InGa2AlO6 in Cm, No. 8, under uniaxial strain of +2% in the [001] direction, other dimensions fixed; GGA-PBE; electron effective mass m* 0.24 m_0
BaCaTi2O6 in P4/mmm, No. 123, [110]–[001] shear strain: +1.8%; GGA-PBE; electron effective mass m* 0.60 m_0
BaPbTi2O6 in Pmm2, No. 25, constrained to the BaPbZr2O6 lattice; r²SCAN (remark: doubtful); electron effective mass m* 0.98 m_0
Mg3Y2As4 in P-43m, No. 215, ε_biax = +1.5% in the (001) plane; mBJ; electron effective mass m* 0.50 m_0
Ga2AlN3 in Imm2; rSCAN; electron effective mass m* 0.23 m_0
AuInO3 in C2/c, -1% biaxial strain in the (010) plane; GGA-PBE; electron effective mass m* 1.04 m_0
Ga2AlAs3 in Imm2, No. 44; AM05; electron effective mass m* 0.06 m_0
LuYAl2O6 in Imm2, No. 44; LDA; electron effective mass m* 0.77 m_0
calcite CaCO3 in R-3c; WC (remark: doubtful); electron effective mass m* 2.20 m_0
HfGeO4 (hafnium germanate) in Pnc2, No. 30; LDA (remark: doubtful: it relaxed to a cell whose proportions differ from the given one's by over 8%); electron effective mass m* 0.91 m_0
In3AlP3As in Aem2, -0.5% uniaxial strain along [010]; GGA-PBEsol; electron effective mass m* 0.07 m_0
TiSiC2 in P63mc, No. 186; GGA-PBE; electron effective mass m* 0.69 m_0
TlGeI3 in P21/m, No. 11; GGA-PBE; electron effective mass m* 0.37 m_0
Sn2Ge2SeTe3 in Cm, -1.5% uniaxial strain along [001]; r²SCAN (remark: doubtful); electron effective mass m* 0.24 m_0
PbO, sheet; r²SCAN; electron effective mass m* 0.35 m_0
Al4As3Sb in Cm, +1.5% biaxial strain in the (010) plane; GGA-PBEsol (remark: doubtful); electron effective mass m* 0.10 m_0